| compound | symmetry | theory | result |
|---|---|---|---|
| AcO6TaTi | C2, monoclinic | r2SCAN | average Bader volume of Ac 21.7 Å³; average Bader volume of Ti 6.9 Å³; average Bader volume of Ta 9.1 Å³; average Bader volume of O 14.5 Å³ |
| A15 PtTi3 | - | r2SCAN | average Bader volume of Ti 12.0 Å³; average Bader volume of Pt 27.8 Å³ |